2H-silicon carbide [P6_3mc, hexagonal] | PET-OMAD-S (machine-learned potential) | VRH shear modulus G: 186.8 GPa | E_Hill: 433.5 GPa | second-order elastic constant C11: 489.7 GPa | second-order elastic constant C12: 112.3 GPa | second-order elastic constant C13: 39.69 GPa | second-order elastic constant C33: 550.5 GPa; vs lab value: SiC (phase not stated): Young's modulus 450 GPa (bulk form); SiC (α, P63mc): shear modulus 177 GPa (ceramic, sintered)